First-principles data

We ran PBE+D3(BJ) on 1T-nickel ditelluride (-2% biaxial strain in the (0001) plane) and found that its average Fermi velocity is 6.492 10⁵ m/s, its strain energy is 7.797 meV atom⁻¹ and its average of the two in-plane principal stresses (tension taken as positive) is -2.878 GPa.